{"formula": "a free-standing (010) film of 6 cation layers cut from polar orthorhombic (Pca21) Hf0.5Zr0.5O2", "case": "polar axis c, Hf and Zr in alternate planes, 2×1 cell, bare, doped with 2 La for Hf and 1 O vacancy per 53 Å² cell, dopants in the middle layers", "xc": "r²SCAN+rVV10", "remark": "not checked against measurements; the doped film is only metastable; the k-mesh can miss a band edge", "ionization energy of the surface with the higher vacuum level [eV]": 8.08, "ionisation potential referenced to the lower of the two faces' vacuum levels [eV]": 7.41, "higher-vacuum-level-side electron affinity [eV]": 4.84, "electron affinity of the surface with the lower vacuum level [eV]": 4.16, "calculated band gap (counting any surface states) [eV]": 3.25}
{"formula": "unsupported ultrathin film of rutile-phase TiO2 (P42/mnm) consisting of 6 cation planes parallel to (100)", "case": "2×2 cell, 1 × (O → 2 Cl) on each face, 54 Å² cell", "xc": "one-shot HSE06 on r²SCAN+rVV10 orbitals and geometries", "remark": "this method missed its lab check; the k-mesh can miss a band edge", "bulk-referenced ionization potential (average of the two surfaces) [eV]": 8.73}
{"formula": "unsupported ultrathin film of rutile-phase GeO2 (P42/mnm) consisting of 6 cation planes parallel to (110)", "case": "2×1 cell, bare faces, 2 lanthanum in place of germanium and 1 oxygen vacancy per 36 Å² cell, dopants in the first cation layer from the surface", "xc": "r²SCAN+rVV10", "remark": "not checked against measurements; the k-mesh can miss a band edge", "ionization energy of the surface near the dopants [eV]": 4.64, "ionization energy (IE) on the side opposite the dopants [eV]": 8.19, "EA (surface nearest the dopants) [eV]": 2.42, "EEA at the face opposite the dopant side [eV]": 5.97, "calculated band gap (counting any surface states) [eV]": 2.22}
{"formula": "freestanding Hf0.5Zr0.5O2 membrane with (112) faces and 8 cation layers, derived from the tetragonal P42/nmc polymorph", "case": "3 HCl adsorbed on each side of the slab per 37 Å² cell, Hf and Zr on alternating planes, indexed to a 3.6 × 3.6 × 5.2 Å bulk cell", "xc": "one-shot HSE06 on r²SCAN+rVV10 orbitals and geometries", "remark": "not checked against measurements; it may have no barrier to the lower form; sensitive to the arrangement of H; only metastable; the k-mesh can miss a band edge", "ionization energy of the surface with the higher vacuum level [eV]": 8.75, "ionisation potential referenced to the lower of the two faces' vacuum levels [eV]": 8.60, "higher-vacuum-level-side electron affinity [eV]": 3.88, "electron affinity of the surface with the lower vacuum level [eV]": 3.73}
{"formula": "freestanding ZrO2 membrane with (101) faces and 6 cation layers, derived from the tetragonal P42/nmc polymorph", "case": "bare slab with 2 Sm replacing surface-layer Zr and 1 oxygen vacancy per 45 Å² in-plane cell, indices in the 3.6 × 3.6 × 5.2 Å basis", "xc": "r²SCAN+rVV10", "remark": "not checked against measurements; the k-mesh can miss a band edge; 4f levels left out", "ionization energy of the surface near the dopants [eV]": 6.50, "ionization energy (IE) on the side opposite the dopants [eV]": 7.09, "EA (surface nearest the dopants) [eV]": 2.28, "EEA at the face opposite the dopant side [eV]": 2.87, "calculated band gap (counting any surface states) [eV]": 4.22}
{"formula": "freestanding HfO2 membrane with (101) faces and 6 cation layers, derived from the tetragonal P42/nmc polymorph", "case": "orientation indexed to a 3.6 × 3.6 × 5.2 Å cell, each surface covered with 2 H2O, 2 substitutional La at Hf sites with 1 vacant O site in each 45 Å² lateral cell, dopants in the middle of the slab", "xc": "one-shot HSE06 on r²SCAN+rVV10 orbitals and geometries", "remark": "not checked against measurements; the doped film is only metastable; sensitive to the arrangement of H; the k-mesh can miss a band edge", "IP (face with the higher vacuum level prior to doping) [eV]": 7.14, "ionization potential, face with the lower vacuum level before doping [eV]": 7.70, "EA of the face with the higher vacuum level before doping [eV]": 1.66, "electron affinity at the face with the lower vacuum level before doping [eV]": 2.22, "calculated band gap (counting any surface states) [eV]": 5.48}
{"formula": "free-standing HfO2 slab (parent phase: monoclinic P21/c, orientation: (111), cation layers: 6)", "case": "Hf-site Y doping in the outermost metal layer, 2 Y and 1 vacant O site per 49 Å² of film, uncapped", "xc": "one-shot HSE06 on r²SCAN+rVV10 orbitals and geometries", "remark": "not checked against measurements; the k-mesh can miss a band edge", "ionization energy of the surface near the dopants [eV]": 7.42, "ionization energy (IE) on the side opposite the dopants [eV]": 7.73, "EA (surface nearest the dopants) [eV]": 1.88, "EEA at the face opposite the dopant side [eV]": 2.19, "calculated band gap (counting any surface states) [eV]": 5.54}
{"formula": "free-standing Hf0.5Zr0.5O2 slab (parent phase: monoclinic P21/c, orientation: (001), cation layers: 6)", "case": "Hf and Zr in alternate planes, 2×1 cell, bare, doped with 1 Ge for Hf per 53 Å² cell, dopants in the middle layers", "xc": "r²SCAN+rVV10", "remark": "not checked against measurements; the k-mesh can miss a band edge", "IP (face with the higher vacuum level prior to doping) [eV]": 8.00, "ionization potential, face with the lower vacuum level before doping [eV]": 7.34, "EA of the face with the higher vacuum level before doping [eV]": 4.02, "electron affinity at the face with the lower vacuum level before doping [eV]": 3.35, "calculated band gap (counting any surface states) [eV]": 3.99}
{"formula": "freestanding Hf0.5Zr0.5O2 membrane with (101) faces and 6 cation layers, derived from the tetragonal P42/nmc polymorph", "case": "3.6 × 3.6 × 5.2 Å indexing cell, Hf and Zr planes alternating, bare, 2 Hf replaced by Lu with 1 O vacancy per 45 Å², dopants in the central layers", "xc": "one-shot HSE06 on r²SCAN+rVV10 orbitals and geometries", "remark": "not checked against measurements; the doped film is only metastable; the k-mesh can miss a band edge; 4f levels left out", "ionization energy of the surface with the higher vacuum level [eV]": 7.89, "ionisation potential referenced to the lower of the two faces' vacuum levels [eV]": 7.47, "higher-vacuum-level-side electron affinity [eV]": 2.45, "electron affinity of the surface with the lower vacuum level [eV]": 2.02, "calculated band gap (counting any surface states) [eV]": 5.44}
{"formula": "unsupported (100) nanosheet comprising 6 cationic layers of orthorhombic Pca21-HfO2", "case": "polar axis c, 1×2 cell, bare, 1 Nb for Hf and 1 N for O per 51 Å² cell, dopants in the outermost cation layer", "xc": "one-shot HSE06 on r²SCAN+rVV10 orbitals and geometries", "remark": "not checked against measurements; the doped film is only metastable; the k-mesh can miss a band edge", "ionization energy of the surface near the dopants [eV]": 8.08, "ionization energy (IE) on the side opposite the dopants [eV]": 8.36, "EA (surface nearest the dopants) [eV]": 3.26, "EEA at the face opposite the dopant side [eV]": 3.54, "calculated band gap (counting any surface states) [eV]": 4.82}
{"formula": "a free-standing (010) film of 6 cation layers cut from polar orthorhombic (Pca21) HfO2", "case": "polar axis c, 2×1 cell, bare, doped with 1 Ti for Hf per 53 Å² cell, dopants in the middle layers", "xc": "r²SCAN+rVV10", "remark": "not checked against measurements; the k-mesh can miss a band edge", "IP (face with the higher vacuum level prior to doping) [eV]": 8.17, "ionization potential, face with the lower vacuum level before doping [eV]": 8.12, "EA of the face with the higher vacuum level before doping [eV]": 5.23, "electron affinity at the face with the lower vacuum level before doping [eV]": 5.18, "calculated band gap (counting any surface states) [eV]": 2.94}
{"formula": "unsupported (001) nanosheet comprising 6 cationic layers of orthorhombic Pca21-ZrO2", "case": "polar c axis, 1 × 2 in-plane cell, 2 OH⁻/H⁺ pairs (OH⁻ added to the positive face, H⁺ to the negative face), Nb_Zr and N_O co-doping at 1 and 1 per 53 Å² cell, dopants at the negative face in its outermost cation layer", "xc": "one-shot HSE06 on r²SCAN+rVV10 orbitals and geometries", "remark": "not checked against measurements; sensitive to the arrangement of H; the k-mesh can miss a band edge", "IE (positive polar face) [eV]": 7.57, "E_vac − E_VBM at the negative polar surface [eV]": 7.73, "EA of the positively polarized surface [eV]": 2.37, "χ (P⁻ surface) [eV]": 2.53, "calculated band gap (counting any surface states) [eV]": 5.20}